Ti2PtAl3 (R-3m)
functional: HSE
calculated band gap: 0.0 eV

MgSnF6 (magnesium tin fluoride) (P4/mmm, No. 123), P4/mmm ordered phase, 67% dissimilar pairs
functional: PET-MAD-S 1.6 (machine-learned potential)
volume: 16 Å³ per atom

Pt-Ag compound PtAg3 (Pm-3m, No. 221)
functional: vdW-DF-cx
volume: 16 Å³ per atom

Ge2S3Te (P3m1, No. 156)
functional: LDA
volume: 20 Å³ per atom

Sb4S2Se3Te (Pm)
functional: r2SCAN+D3(BJ)
remark: doubtful
refractive index at 193 nm: 0.952

Cd4ZnO5 (cadmium zinc oxide) (R3m, No. 160), P = 8 GPa
functional: PBEsol+D3
volume: 14 Å³ per atom

CaSnCl4 (calcium tin chloride) (C2/m, No. 12), (100) in-plane biaxial strain of +3.6%, no out-of-plane cell relaxation
functional: r2SCAN+rVV10
energy relative to the unstrained cell: 12.12 meV/atom
mean in-plane stress, positive in tension: 1.969 GPa

RbAuF4 (P4/mmm), at 2.5 GPa
functional: GGA-PBEsol
density of states within about 0.2 eV of the Fermi level: 0.151 states/eV per atom